LAK + Boltzmann transport with a constant mean free path predicts that NaCl-type LuS (r2SCAN structure) (remark: the same calculation in r2SCAN missed its lab check) has a n_H(295 K) from the magnitude of the mean Hall coefficient of 3.27 ×10²² cm⁻³ and a μ_H/λ at 295 K (mean free path λ in nm) of 2.04 cm²/(V s).
r²SCAN + Boltzmann transport with a constant mean free path gives C15 LaPt2 (#227) (r2SCAN structure) (remark: this method missed its lab check) a n_H(295 K) from the magnitude of the mean Hall coefficient of 0.359 ×10²² cm⁻³ and a μ_H/λ at 295 K (mean free path λ in nm) of 6.81 cm²/(V s).
r²SCAN + Boltzmann transport with a constant mean free path predicts that orthorhombic Nb1 Ni3 (#59) (r2SCAN structure, axes a < c < b) (remark: this method missed its lab check; so anisotropic that a polycrystal's value can lie far from the mean) has a n_H(295 K) from the magnitude of the mean Hall coefficient of 3.36 ×10²² cm⁻³ and a μ_H/λ at 295 K (mean free path λ in nm) of 1.39 cm²/(V s).
LAK + Boltzmann transport with a constant mean free path gives LiPdGa2 (Fm-3m) (r2SCAN structure) (remark: the same calculation in r2SCAN missed its lab check) a n_H(295 K) from the magnitude of the mean Hall coefficient of 2.52 ×10²² cm⁻³ and a μ_H/λ at 295 K (mean free path λ in nm) of 2.19 cm²/(V s).
r²SCAN + spin-orbit coupling + Boltzmann transport with a constant mean free path gives trigonal Br2 La2 P1 (#164) (r2SCAN structure) (remark: the same calculation in r2SCAN missed its lab check; without dispersion, so weakly bound layers or chains may lie too far apart; so anisotropic that a polycrystal's value can lie far from the mean; numerically unsure, as it hardly conducts in one direction) a n_H(295 K) from the magnitude of the mean Hall coefficient of 1.02 ×10²² cm⁻³.
PBEsol + Boltzmann transport with a constant mean free path predicts that hexagonal Ir3 Zr5 (#193) (r2SCAN structure) (remark: the same calculation in r2SCAN missed its lab check; so anisotropic that a polycrystal's value can lie far from the mean) has a n_H(295 K) from the magnitude of the mean Hall coefficient of 2.34 ×10²² cm⁻³ and a μ_H/λ at 295 K (mean free path λ in nm) of 1.45 cm²/(V s).
r²SCAN + spin-orbit coupling + Boltzmann transport with a constant mean free path gives TiNiSi-type YPdAl (r2SCAN structure, axes b < a < c) (remark: the same calculation in r2SCAN missed its lab check) a n_H(295 K) from the magnitude of the mean Hall coefficient of 3.94 ×10²² cm⁻³ and a μ_H/λ at 295 K (mean free path λ in nm) of 0.798 cm²/(V s).
HSE06 + Boltzmann transport with a constant mean free path predicts that hexagonal Cu4 Ge2 Hf3 (#189) (r2SCAN structure) (remark: the same calculation in r2SCAN missed its lab check) has a n_H(295 K) from the magnitude of the mean Hall coefficient of 1.28 ×10²² cm⁻³ and a μ_H/λ at 295 K (mean free path λ in nm) of 1.68 cm²/(V s).
LAK + Boltzmann transport with a constant mean free path gives B20 PdAl (r2SCAN structure) (remark: the same calculation in r2SCAN missed its lab check) a n_H(295 K) from the magnitude of the mean Hall coefficient of 0.922 ×10²² cm⁻³ and a μ_H/λ at 295 K (mean free path λ in nm) of 3.75 cm²/(V s).
r²SCAN + Boltzmann transport with a constant mean free path gives hexagonal Ir2 Mg1 (#194) (r2SCAN structure) (remark: this method missed its lab check) a n_H(295 K) from the magnitude of the mean Hall coefficient of 2.57 ×10²² cm⁻³ and a μ_H/λ at 295 K (mean free path λ in nm) of 2.23 cm²/(V s).
r²SCAN + Boltzmann transport with a constant mean free path gives monoclinic Ca1 Cu1 (#11) (r2SCAN structure, axes b < a < c) (remark: this method missed its lab check; so anisotropic that a polycrystal's value can lie far from the mean) a n_H(295 K) from the magnitude of the mean Hall coefficient of 1.58 ×10²² cm⁻³ and a μ_H/λ at 295 K (mean free path λ in nm) of 2.12 cm²/(V s).
HSE06 + Boltzmann transport with a constant mean free path gives hexagonal Au3 Li1 Sn4 (#186) (r2SCAN structure) (remark: the same calculation in r2SCAN missed its lab check; so anisotropic that a polycrystal's value can lie far from the mean) a n_H(295 K) from the magnitude of the mean Hall coefficient of 2.51 ×10²² cm⁻³ and a μ_H/λ at 295 K (mean free path λ in nm) of 1.25 cm²/(V s).